DFT results

Cs₂LiIr(CN)₆ (space group Fm-3m, cubic) was studied in r²SCAN, where its Cs 5p orbital occupancy per atom equals 6.0, its occupied Cs 5p band center relative to the valence band maximum equals -6.66 eV, its Ir 5d orbital occupancy per atom equals 7.5, its occupied Ir 5d band center relative to the valence band maximum equals -2.84 eV, its C 2p orbital occupancy per atom equals 2.6 and its occupied C 2p band center relative to the valence band maximum equals -2.94 eV.

Sc₂Zn₃Sn₃ (space group Pmmm, orthorhombic) was studied in r²SCAN, where its Sc 3d orbital occupancy per atom equals 2.2, its centroid of the occupied Sc 3d PDOS (EF = 0) equals -2.07 eV, its Zn 3d orbital occupancy per atom equals 10, its centroid of the occupied Zn 3d PDOS (EF = 0) equals -7.69 eV, its Sn 5s orbital occupancy per atom equals 1.5 and its centroid of the occupied Sn 5s PDOS (EF = 0) equals -7.89 eV.

Within r²SCAN, PbCrPaO₆ (space group P312, trigonal) is found to have a Pa 6d orbital occupancy per atom of 1.5, an occupied Pa 6d band center relative to the valence band maximum of -4.21 eV, a Pa 5f orbital occupancy per atom of 1.4, an occupied Pa 5f band center relative to the valence band maximum of -2.94 eV, an O 2p orbital occupancy per atom of 4.8 and an occupied O 2p band center relative to the valence band maximum of -3.27 eV.

Within r²SCAN, La3Ag2Al (space group P4/mmm) is found to have an Al 3p orbital occupancy per atom of 1.9 and a centroid of the occupied Al 3p PDOS (EF = 0) of -1.48 eV.